First-principles data

r2SCAN+rVV10 gives MoMn3AlAs4 in P4/m a net magnetic moment μ of 0.00 μ_B/atom.
r2SCAN+rVV10 gives InHfSbS5 in Pnma a volume of 22.3 Å^3/atom.